Calculated properties

formula & space group & case & theory & remark & result \\
\hline
Ba$_2$Au$_6$AgZn & C2/m & (010) facet, 13.8 Å thick layer & HSE & doubtful: it includes the strain energy of another functional's geometry & surface energy per unit area 0.6 J m-2 \\
NaCuBrI & P3m1 & (11-20) surface, 6.5 Å film & HSE & - & average distance from each atom to its closest neighbor 2.549 Å; slab thickness between the outermost nuclei 4.785 Å; shortest interatomic distance d$_{min}$ 2.375 Å \\
ordered W$_{0.5}$Mo$_{0.5}$Se$_{0.5}$Te$_{1.5}$ & Pmm2 & bromine incorporated on the tellurium sublattice (site 1 of 3), site fraction 1/12 & rev-vdW-DF2 & - & energy of substitution 0.3 eV \\
Sc$_5$TiIn$_6$ & Immm & - & PBEsol+DMFT & - & theoretical E$_g$ 0.0 eV \\